Computed values

At the HSE06 ΔSCF on r2SCAN+rVV10 geometries level, a C atom (bonded to H, O and 2 C) of intact adsorbed AlMe2(OiPr) on a-SiO2 (4.1 OH/nm²) (coverage 0.69 per nm²) (remark: not checked against measurements; one small patch, and a learned potential made the glass; the surface is metastable, as it has a lower form; at best metastable, as a reacted form is lower) shows a C 1s core-level shift (CLS) referenced to the C atom with H, O and 2 C neighbors in gas-phase Al(CH3)2(OiPr) of 0.90 eV.